Simulation summary

rev-vdW-DF2 gives a bilayer of MoSSe (S-Mo-Se from the bottom) on WSe2 in AbA AbA stacking (sites lettered from the bottom, anions in capitals, strained to a common lattice) (remark: not checked against measurements) an electrostatic potential difference (vacuum above minus vacuum below) of 652.2 mV.